DFT results

HSE06-D3(BJ)//r2SCAN+rVV10 gives the reaction Zr(NMe2)4 → ZrC8H24N4(H)* (in which the surface's O-H bond parts, with what it took from the surface in brackets; Zr(NMe2)4 = tetrakis(dimethylamido)zirconium) on a-HfO₂ (6.7 OH/nm²) (1.19 nm² cell) (remark: not checked against measurements; one patch of a glass that a learned potential made) an energy of the adsorbed products relative to the separated reactants of -3.02 eV.

r²SCAN gives near-interface N vacancy in Si₃N₄/Si(001) (0.2 Å into the amorphous Si3N4 from interface 2, at a site bonded to 3 Si) (remark: one site in one model; the same calculation in HSE06 missed its lab check) a trap energy ET − EV for the 0/-1 transition, referenced to the Si valence band of 0.50 eV.

PBEsol ΔSCF on r2SCAN+rVV10 geometries gives a Cl atom (bonded to Si and Co of the surface; one of 2 alike) of reacted SiCl4 (split into Cl2Si (on Co) and 2 × Cl (on Co and Si)) on bare CoSi₂(111) slab whose topmost trilayer is Si–Co–Si (coverage 0.91 per nm²) (remark: its lab check passed, but had no case like this; other products may be lower) a Cl 2p3/2 core-level binding energy (CLBE, Fermi-level reference, aligned to one measured peak) of 198.83 eV.

LAK on r2SCAN geometries predicts that an In atom (bonded to 5 O; 2.68 Å from the defect) at an O vacancy holding two H (charge +2; as one H on metal and a hydroxyl; the missing O was bonded to 3 In; nearest metals In at 2.0 Å, In at 2.1 Å, In at 2.3 Å, Zn at 3.1 Å and In at 3.2 Å) in amorphous-phase InGaZnO₄ (remark: such values missed their lab check, which had only other elements; a learned potential made the glass) has a QCC C_Q for In-115 of -176 MHz.

r2SCAN+rVV10 gives the reaction Si-O + HCl → Si-Cl + H-O of one molecule with one Si-O bond in Si₂₇C₁₈O₄₅H₅₄ model of organosilicate glass (SiCOH) with a methyl-to-silicon ratio of 2:3 (at one 1.62 Å bond picked as typical, with the attacked Si bonded to 3 O and 1 C, and the leaving O to 2 Si at an angle of 150° to the bond) (remark: barely checked against measurements; the glass is a bond-switching model; probably about 0.2 eV too low, to judge by coupled cluster on molecules) a saddle-point energy (isolated molecule + pristine glass taken as zero) of 1.28 eV and a barrier to reaction from the molecule's energetically most favourable state beside the bond of 1.69 eV.

r2SCAN+rVV10 gives the reaction Si-N + H2S → Si-SH + H-N of one molecule with one Si-N bond in amorphous Si₃₆N₂₂C₂₈H₅₄ (SiCN:H, [H] = 39 at.%) (at one 1.73 Å bond picked as typical, with the attacked Si bonded to 2 N and 2 C, and the leaving N to 1 H and 2 Si at angles of 121° and 123° to the bond, with the molecule beside it, before it reacts) (remark: the glass is a bond-switching model) a Bader charge on the attacked Si atom of 2.97 e, a Bader charge of the leaving nitrogen of -2.01 e, a q_Bader(S of the molecule) of 0.02 e and an AIM charge on the hydrogen atom being transferred of 0.00 e.

r²SCAN predicts that an O atom (of a hydroxyl; neighbours In at 2.16 Å (which has 6 O), In at 2.31 Å (6 O); H at 0.969 Å; 0.97 Å from the defect) at interstitial H (charge +1; as a hydroxyl; nearest metals In at 2.6 Å, In at 2.7 Å, Zn at 2.7 Å, Zn at 2.8 Å and Zn at 3.0 Å) in a-In–Ga–Zn–O with cation ratio In:Ga:Zn = 2:1:2 (remark: not checked against measurements; a learned potential made the glass; without the cell's charged background, about 0.2 eV higher per unit of positive charge; with the core hole its sign may differ) has an initial-state O 1s core-level shift (CLS) from the mean O binding energy in the defect-free film of 0.66 eV and a change in the atom's initial-state O 1s binding energy on introducing the defect of 1.29 eV.

optB88-vdW//rev-vdW-DF2 gives the reaction Ir(CH2CHCH2)2* → Ir(CH2CHCH2)(CH2CCH2)* + H* on Ir(111) (remark: the same calculation in rev-vdW-DF2 missed its lab check; the barrier may be far too high, as the path may not begin at the reactant's lowest pose) an ETS − EIS, with the adsorbed reactant as initial state of 0.60 eV.